DFT results

Within DFT-r2SCAN, BaGaPaO5 [C2/c, monoclinic] is found to have a distance to the next valence band of 0.22 eV. Within r2SCAN+rVV10, Rb2DyErSe4 [P2/m, monoclinic] is found to have a distance to the next valence band of 0.00 eV. Within r2SCAN+rVV10, Rb2N2Se [C2/c, monoclinic] is found to have a distance to the next valence band of 0.00 eV. Within r2SCAN+rVV10, K2PbGeBr6 [R3, rhombohedral] is found to have a distance to the next valence band of 1.48 eV.